Calculated properties

bare α-quartz SiO2(0001), closed by siloxane bridges, band of the rock of CH3 bonded to N (the 2nd highest in wavenumber of 4 such; one mode per cell) at the reacting site after the step SiMe3(NMe2) → SiMe3* + NMe2*, 1.4 nm² cell / r2SCAN+rVV10 (remark: the product may have lower forms) / contribution of the assigned motion to the band 80 %